DFT results

[RPBE ΔSCF on r2SCAN+rVV10 geometries] bare RuAl(110), surface Ru atom (bonded to 6 Al and 4 Ru, and to Ti of the adsorbate; 0.1 Å below the adsorbate-free surface's top heavy atom) beside intact adsorbed TiF4, coverage 1.00 per nm² (remark: its lab check passed, but had no case like this): ΔEB(Ru 3d5/2) relative to the substrate line = 0.16 eV